Simulation summary

an optimally tuned hybrid with spin-orbit coupling gives BaCuScSe3 (space group Cmcm) a theoretical band gap of 1.79 eV.
r²SCAN+rVV10 predicts that Zr$_{2}$Pt$_{3}$AgSb$_{3}$ (space group No. 44) has a volume of 21.5 Å³ per atom.
hybrid DFT (HSE06) predicts that TlMgVO$_{4}$ (space group No. 62) has a theoretical band gap of 2.89 eV.
r²SCAN+rVV10 predicts that NaLaSnSe$_{4}$ (space group No. 4) has a density of 4.94 g/cm³, an energy above competing phases of 58 meV/atom and a cohesive energy of 4.11 eV/atom.